Crystal	Symmetry	System	Theory	Remark	Result
Tm2Cu2In	P4/mbm	-	DFT-r2SCAN	-	a-axis resistivity at 300 K 53 micro-ohm cm; ρ (I ∥ c) at 300 K 25 micro-ohm cm
Al2 Ga2 La1	#139	-	DFT-r2SCAN	without LO-TO splitting	highest-frequency Γ mode without LO–TO splitting 283 1/cm
Cu1 Ga3 P2 Se2	#115	XPS Cu 2p3/2 signal	DFT-HSE06	-	EB measured from E_VBM 929.62 eV
Li2 P2 Th1	#164	calculated at 300 K	DFT-r2SCAN	-	third- to second-order force ratio F3/F2 in percent at classical thermal displacements 18; percentage contribution of four-phonon processes to the scattering of heat-carrying phonons 4; 100 × κC/(κP + κC) 2